{"formula": "MgSe2O5", "sg": "Pbcn", "case": "interstitial Li", "xc": "r2SCAN with HSE06 band edges", "remark": "further charges may be stable", "emission FWHM at 300 K for hole capture in charge state 0 [eV]": 0.77}
{"formula": "PdSe2O5", "sg": "C2/c", "case": "N on O's site, site 8f at 0.13 0.23 0.51", "xc": "r2SCAN+rVV10 with HSE06 band edges", "emission FWHM at 300 K for hole capture in charge state -1 [eV]": 0.38}
{"formula": "chalcopyrite GaAs0.5P0.5", "case": "arsenic-on-gallium antisite defect", "xc": "r2SCAN with HSE06 band edges", "free-to-bound emission linewidth at 300 K (electron capture in charge state +1) [eV]": 0.25}
{"formula": "C15H15NSe2", "sg": "P-1", "case": "phosphorus atom occupying a nitrogen lattice site", "xc": "r2SCAN+rVV10 with HSE06 band edges", "emission FWHM at 300 K for hole capture in charge state -1 [eV]": 0.66}